Calculated properties

When substitutional Cu on the Zn site at the Se-core 30° Shockley partial in zinc monoselenide (space group F$\bar{4}$3m) (Burgers vector 1/6⟨112⟩, line along ⟨110⟩, glide plane (111), lowest core structure found, one defect per 16.0 Å of line) is calculated with r2SCAN, the distance from Cu to its nearest atom (at the core, charge +1) is 2.35 Å, the Löwdin charge of Cu (at the core, charge +1) is 0.69 e, the distance of its best site from the core's centre (charge +1) is 0.5 Å and the excess Voronoi volume of its best site in the clean core (charge +1) is -2.2 %.